First-principles data

Mg3CdTe4 [P-43m], B on Cd's site, an ordered alloy
functional: r²SCAN+rVV10
remark: this charge state isn't settled
nearest-neighbour B–Te distance, charge state 0: 2.45 Å
B displacement from the ideal lattice site, charge state 0: 0.02 Å